We ran r²SCAN+rVV10 on the neutral Iᵢ defect in BaFeO₆I (P312) (27-atom cell, chemical potentials of the pure elements) (remark: not the ground state) and found that its E_f is 2.91 eV.
When a neutral P vacancy (site 2 of 2) in Ta5As2P3 (P-6m2) (30-atom cell, from the pure elements) is calculated with BEEF-vdW (remark: doubtful: it includes the strain energy of another functional's geometry), the E_f is 4.42 eV.
When the neutral Va(Co) defect in Ag₃CuCo₂Sn₂ (R-3m) (32-atom cell, chemical potentials of the pure elements) is calculated with vdW-DF-C09 (remark: doubtful: it includes the strain energy of another functional's geometry), the E_f is -0.43 eV.
We ran OFR2 on the neutral As(P) defect (site 5 of 6) in ordered NbAs₀.₂₅P₀.₇₅ (Cm) (32-atom cell, chemical potentials of the pure elements) (remark: doubtful: it includes the strain energy of another functional's geometry) and found that its E_f is 0.59 eV.
We ran MS0 on the neutral Ga(Pt) defect in BaPtGa₃ (I4mm) (25-atom cell, chemical potentials of the pure elements) (remark: doubtful: it includes the strain energy of another functional's geometry) and found that its E_f is 0.94 eV.
We ran r²SCAN+D4 on the neutral Va(Al) defect (site 4 of 6) in ordered Ga₀.₄Al₀.₆P₀.₅Sb₀.₅ (P1) (40-atom cell, chemical potentials of the pure elements) (remark: doubtful: it includes the strain energy of another functional's geometry) and found that its E_f is 2.67 eV.
We ran PBEsol on the neutral Va(Te) defect (site 5 of 6) in MgHg₂Zn₃Te₆ (P3m1) (48-atom cell, chemical potentials of the pure elements) and found that its E_f is 1.81 eV.
When the neutral Va(Ca) defect in CaVB₄ (P6/mmm) (24-atom cell, chemical potentials of the pure elements) is calculated with r2SCAN, the E_f is 1.04 eV.
When the neutral Va(Mo) defect (next to 2 S and 4 Se) in Mo₃VS₆Se₂ (Cm) (24-atom cell, chemical potentials of the pure elements) is calculated with rVV10 (remark: doubtful: the cell, or its vacuum, may be too small for this result), the E_f is 4.72 eV.
When a neutral Se vacancy (site 2 of 4) in HfSnPt2Se8 (C2/m) (24-atom cell, from the pure elements) is calculated with rVV10, the E_f is 1.87 eV.
We ran HSE06 on the neutral Va(Ti) defect in Ti₂TaGe₂ (P4/mbm) (30-atom cell, chemical potentials of the pure elements) (remark: doubtful: it includes the strain energy of another functional's geometry) and found that its E_f is 3.48 eV.
When the neutral Va(Cu) defect (next to 8 Cu) in RuNiCu₉Al (P3m1) (36-atom cell, chemical potentials of the pure elements) is calculated with r2SCAN, the E_f is 1.03 eV.
We ran SOGGA on the neutral Pt(Fe) defect in FePt₄Ni₃ (I4/mmm) (32-atom cell, chemical potentials of the pure elements) (remark: doubtful: it includes the strain energy of another functional's geometry) and found that its E_f is 0.62 eV.
When the neutral La(Ca) defect in Ca₂LaSe₃ (P-3m1) (24-atom cell, chemical potentials of the pure elements) is calculated with PBEsol, the E_f is 0.04 eV.
We ran PET-OMat-S (machine-learned potential) on the neutral Va(Fe) defect (site 1 of 6) in Fe₁₄ZnGe (Cmmm) (32-atom cell, chemical potentials of the pure elements) and found that its E_f is 2.05 eV.
When a neutral N vacancy in Sc2VInN (P4/mmm) (30-atom cell, from the pure elements) is calculated with r²SCAN+D3(BJ) (remark: doubtful: it includes the strain energy of another functional's geometry), the E_f is 4.36 eV.
We ran PBEsol on the neutral Va(Ti) defect (next to 1 C, 2 N and 3 O) in Ti₆CN₂O₃ (P-1) (36-atom cell, chemical potentials of the pure elements) (remark: doubtful: it relaxed to a cell whose proportions differ from the given one's by over 8%) and found that its E_f is 2.05 eV.
We ran r2SCAN on the neutral Va(Al) defect in CdAl₂Te₄ (P-42m) (28-atom cell, chemical potentials of the pure elements) and found that its E_f is 3.00 eV.
When the neutral Va(Cu) defect in Pt₂CuAl₂ (P4/mbm) (30-atom cell, chemical potentials of the pure elements) is calculated with PBEsol, the E_f is 0.48 eV.
When the neutral Va(Pt) defect (site 1 of 4) in V₂Pt₉Zn (P4/mmm) (48-atom cell, chemical potentials of the pure elements) is calculated with r2SCAN, the E_f is 1.45 eV.
When the neutral Va(Nb) defect (next to 4 Mn and 10 Nb) in Nb₅Mn (P4/mmm) (24-atom supercell, Nb-rich conditions) is calculated with HSE06 (remark: doubtful: it includes the strain energy of another functional's geometry), the E_f is 4.26 eV.
We ran PBEsol on the neutral Va(Mn) defect in CuMn₄GaSe₈ (I-4m2) (28-atom cell, chemical potentials of the pure elements) and found that its E_f is 1.16 eV.
We ran HSE06 on a neutral vanadium-on-W antisite defect in Zr₂V₃W (R-3m) (24-atom cell, chemical potentials of the pure elements) (remark: doubtful: it includes the strain energy of another functional's geometry) and found that its E_f is 0.61 eV.
When a neutral Ru vacancy in YMnRuC2 (I-4m2) (25-atom cell, from the pure elements) is calculated with HSE06 (remark: doubtful: it includes the strain energy of another functional's geometry), the E_f is 1.58 eV.